Al2 C1 S1 (P3m1), on the lattice of Ga2CS; DFT-PBEsol; calculated minimum direct energy gap 2.122 eV
ordered Si0.5Ge0.5 (P3m1); HSEsol; calculated minimum direct energy gap 1.181 eV
Na4SnS4 (P-421c), -2% uniaxial strain along [110]; DFT-PBE; calculated minimum direct energy gap 2.072 eV
PbTiO3 (R32), on the lattice of PbSnO3; DFT (LDA); calculated minimum direct energy gap 0.692 eV
CdSb-type ZnSb, +1% uniaxial strain along [100]; DFT-r2SCAN; calculated minimum direct energy gap 0.656 eV
Ge1 O8 Si2 Zr1 (C2/m), at 6 GPa; MS2; calculated minimum direct energy gap 3.468 eV
Ba1 Ge1 K2 O4 (I-4); DFT-HSE06; calculated minimum direct energy gap 4.499 eV
rock-salt KBr, at 1 GPa; GW (G0W0 from LDA); calculated minimum direct energy gap 7.069 eV [measured: KBr (Fm-3m) at ambient pressure: band gap = 7.5 eV]